Calculated properties

| formula | space group | case | method | remark | result |
|---|---|---|---|---|---|
| reaction Al(N(CH3)2)3Cl* → Al(N(CH3)2)3* + Cl* on Al/Cu-terminated θ-CuAl2(101) | - | - | harmonic transition-state theory on r²SCAN+rVV10//rev-vdW-DF2 | the same calculation in rev-vdW-DF2 missed its lab check on barriers; the surface itself rearranges | log10 of the forward rate constant in s⁻¹ (200 °C) 5.4; log10 of the forward rate constant in s⁻¹ (300 °C) 6.9; log10 of the forward rate constant in s⁻¹ (400 °C) 8.0 |
| indium(III) phosphide | F-43m | Ga on P's site at the P core of the 30° Shockley partial, Burgers vector 1/6⟨112⟩, line along ⟨110⟩, glide plane (111), core structure: glide set, with its core atoms paired along the line, one defect per 16.7 Å of line | r²SCAN | not checked against measurements | transition level above the bulk valence band (0/-1, at the core) 0.60 eV; transition level above the bulk valence band (-1/-2, at the core) 0.91 eV; transition level above the bulk valence band (+1/0, in the bulk) 0.26 eV; transition level above the bulk valence band (0/-1, in the bulk) 0.54 eV; transition level above the bulk valence band (-1/-2, in the bulk) 0.87 eV |